Calculated properties

Task: estimate the SevenNet-l3i5 (machine-learned potential) result for Ca3Cd2Se4Te (Cm, no. 8) (remark: doubtful: the cell and its end members may not have kept one structure).
Answer: mixing energy relative to Ca5Se4Te and Cd5Se4Te in the I4/m structure 2.152 meV atom⁻¹

Task: estimate the r²SCAN result for CaCd4Se4Te (Cm) (remark: doubtful: the cell and its end members may not have kept one structure).
Answer: mixing energy relative to Ca5Se4Te and Cd5Se4Te in the I4/m structure 5.271 meV atom⁻¹

Task: estimate the r²SCAN result for Ca2Cd3Se4Te (Cm, no. 8) (remark: doubtful: the cell and its end members may not have kept one structure).
Answer: mixing energy relative to Ca5Se4Te and Cd5Se4Te in the I4/m structure 11.24 meV atom⁻¹